Computed values

| crystal | symmetry | theory | plasma frequency [eV] | rms Fermi velocity [×10⁵ m/s] | resistivity times mean free path [×10⁻¹⁶ Ω m²] | lowest plasma frequency [eV] | highest plasma frequency [eV] | resistivity times mean free path along best axis [×10⁻¹⁶ Ω m²] |
|---|---|---|---|---|---|---|---|---|
| Nb2Ru3Sn | Cmmm | r2SCAN | 4.02 | 3.36 | 10.8 | 2.42 | 5.22 | 6.26 |
| dhcp Pr | P63/mmc | r2SCAN | 4.07 | 4.30 | 13.5 | 3.84 | 4.50 | 12.2 |
| Y3CoAl3Sn2 | P-62m | r2SCAN | 2.88 | 4.85 | 30.2 | 2.84 | 2.90 | 29.4 |
| La2Os2Ge2C | C2/m | r2SCAN | 2.48 | 3.05 | 27.1 | 1.98 | 3.01 | 19.5 |
| CaYAu3 | Cmcm | r2SCAN | 4.11 | 4.96 | 15.9 | 3.63 | 4.56 | 12.8 |
| Ni5Ga3Si2 | Cmcm | r2SCAN | 4.64 | 5.42 | 13.3 | 3.43 | 6.22 | 8.40 |
| Sc2Mn3Si5 | Ibam | r2SCAN | 1.87 | 2.97 | 44.1 | 1.12 | 2.32 | 29.1 |
| VRhPt6 | P4/mmm | r2SCAN | 4.16 | 2.74 | 8.80 | 3.29 | 4.53 | 7.66 |
| LaPd4P2 | P42/mnm | r2SCAN | 3.31 | 2.78 | 14.4 | 2.79 | 4.16 | 9.81 |
| Y2AgS | Cmcm | r2SCAN | 3.31 | 4.39 | 21.3 | 1.93 | 3.85 | 15.8 |
| Hf2ZrAs | Cmcm | r2SCAN | 3.25 | 3.79 | 19.1 | 2.07 | 4.59 | 9.84 |
| In2SnSb3 | Cc | r²SCAN+rVV10 | 1.83 | 3.65 | 57.1 | 1.38 | 2.18 | 42.4 |